Calculated properties

When Sc₅GeSe₂S₃ (C2/m, no. 12) is calculated with HSE06, the formation energy from the elements is -1.86 eV/atom.

When a thin film exposing the (101̄0) face of CoPd (t_film ≈ 9 Å, surface ∥ parent {211}_cubic, outermost Pd → Ir) is calculated with HSE06 (remark: doubtful), the work function is 4.79 eV.

We ran revTPSS on As substituting for N (site 2 of 3) in Zr₆CN₅ (C2/m, no. 12) (20% As substitution) and found that its density of states N(E) averaged over approximately E_F ± 0.4 eV is 0.293 states/eV per atom.

We ran MACE-MPA-0 (machine-learned potential) on the (001) surface of In₂VO₅ (Cmcm, no. 63) (t_film = 15.4 Å) and found that its surface energy per unit area is 0.85 J/m².